First-principles data

formula; symmetry; theory; result
Ba₃₂Ga₁₂O; No. 1; r2SCAN+rVV10; magnetic moment 0.1 Bohr magnetons per atom
Ba2NdAg2; P4/mbm; PBEsol; "theoretical density 6.39 g/cm3; Fermi-level density of states 1.06 per eV per atom"